When BaMnO3 (Pm-3m) is calculated with HSE06, the calculated band-gap energy is 1.6 eV. We ran HSE06 on MgPtO2(OH)2 (C2/m) and found that its calculated band-gap energy is 3.6 eV.